Computed values

MgVSiO5 (P1) was studied in r²SCAN+U, where its V/N equals 10.3 Å³ per atom.
the zirconium nickel boride Zr₃Ni₂₀B₆ (Fm3̄m) was studied in r2SCAN, where its incompressibility equals 237 GPa.
intermetallic La₂NiRhBi₄ (P4̄m2) was studied in r²SCAN+rVV10, where its mean Bader effective charge QB of La equals 1.48 e, its mean Bader effective charge QB of Ni equals -0.31 e, its mean Bader effective charge QB of Rh equals -0.81 e and its mean Bader effective charge QB of Bi equals -0.46 e.
Within r2SCAN, the 151Eu nuclear gamma resonance (NGR) spectrum of barium europium iridium oxide Ba₇EuIr₂O₁₂ (R32) is found to have a Eu isomer shift δ (vs. EuF₃) of -2.1 mm/s.
Within r2SCAN, MgNi2Al (Fm-3m) is found to have a calculated energy band gap of 0.00 eV.
Sr3AgSn2 (Pnma) was studied in r2SCAN, where its density of states at the Fermi energy equals 0.76 per eV per atom.
Within r2SCAN, intermetallic Zr₂Fe₃Ir (R3̄m) is found to have a principal EFG component Vzz at the Zr site of 0.39 ×10²¹ V/m², an electric field gradient asymmetry η at the zirconium nucleus of 0.00, a magnitude of the Zr quadrupole coupling constant of 1.66 MHz, a highest nuclear quadrupole resonance frequency of zirconium of 0.499 MHz, a principal EFG component Vzz at the Fe site of -4.06 ×10²¹ V/m² and an electric field gradient asymmetry η at the iron nucleus of 0.34.
Within r2SCAN, TlAlCr2O8 (C2/m) is found to have an occupation n_3d per Cr atom of 3.9, a centroid of the occupied Cr 3d PDOS (E_VBM = 0) of -3.82 eV, an occupation n_2p per O atom of 4.7 and a centroid of the occupied O 2p PDOS (E_VBM = 0) of -2.36 eV.
4H-SnS₂ was studied in r²SCAN+rVV10, where its occupation n_5s per Sn atom equals 1.2, its centroid of the occupied Sn 5s PDOS (E_VBM = 0) equals -7.51 eV, its occupation n_5p per Sn atom equals 2.0, its occupation n_3p per S atom equals 4.5 and its centroid of the occupied S 3p PDOS (E_VBM = 0) equals -1.91 eV.
Within r2SCAN, intermetallic BaCa₂Au₄ (Immm) is found to have a real relative permittivity (n² − k²) at 633 nm of -3.4 and an imaginary part of the dielectric constant at a wavelength of 633 nm of 14.
RbSbH₂Br₈ (P1̄) was studied in r²SCAN+rVV10, where its nearest-neighbour bond length d(H–Br) equals 1.45 Å, its nearest-neighbour bond length d(Sb–Br) equals 2.57 Å and its nearest-neighbour bond length d(Rb–Br) equals 3.38 Å.
Within r2SCAN, TbPaGe₂O₈ (I4̄m2) is found to have an energy offset between the first and second valence bands of 0.00 eV.